First-principles data

α-cristobalite SiO$_{2}$(101) surface with 4.9 Si-CH$_{3}$ groups per nm², C atom (in C2H6N; bonded to 3 H and N; 4.6 Å above the adsorbate-free surface's top heavy atom; one of 2 alike) of reacted Sn(NMe2)4 (split into C7H21N3Sn (with CH3 from the slab, with no bond to the surface) and C2H6N (on Si)), at a coverage of 0.61/nm²
functional: r²SCAN ΔSCF on r²SCAN+rVV10 geometries
remark: its lab check passed, but had no case like this; other products may be lower
C 1s core ionization energy (relative to the vacuum level of the surface with no adsorbate, calibrated using one experimental peak): 290.95 eV